First-principles data

Sc2O, (101) film, about 12 Å thick, with Lu for the outermost Sc
functional: HISS+SOC
work function Φ: 3.29 eV

Ba<sub>4</sub>MgZn<sub>3</sub>Ge<sub>4</sub> (space group Imm2)
functional: r²SCAN+D3(BJ)-ATM
N(E) within ~0.4 eV of E<sub>F</sub>: 0.251 states/eV per atom

Y2CuTe, (010) film, about 11 Å thick (on the ordered crystal's own axes), with Se for the outermost Te
functional: r2SCAN
work function Φ: 3.16 eV

LaYPS (space group R3m), (11-20) surface plane, film 6.1 angstroms in thickness
functional: HSEsol+SOC
remark: doubtful: it includes the strain energy of another functional's geometry
specific surface energy: 1.39 J/m2

D022 NbPd<sub>3</sub> (space group I4/mmm), Li on the Pd site (Li<sub>Pd</sub>) (site 1 of 2), 16.7% Li substitution
functional: HSE12s
N(E) within ~0.4 eV of E<sub>F</sub>: 0.396 states/eV per atom

NbWB (space group Cmcm), (001) surface, 6.3 Å film
functional: PBEsol
N(E) within ~0.2 eV of E<sub>F</sub>: 0.543 states/eV per atom

ZrNiSi (space group P6<sub>3</sub>mc), (11-20) surface plane, film 8.0 angstroms in thickness
functional: HSE06
remark: doubtful: it includes the strain energy of another functional's geometry
specific surface energy: 2.45 J/m2

SrAgCuSi2 (space group I-4m2), Pt substituting for Ag, 1 in 5
functional: LDA
remark: doubtful: it includes the strain energy of another functional's geometry
substitutional energy: -1.62 eV